Computed values

Crystal & Symmetry & System & Theory & Computed minimum direct band gap [eV] \\
\hline
Sn3S2Se & Cmcm & lattice parameters set to Pb3S2Se values & optB88-vdW & 0.219 \\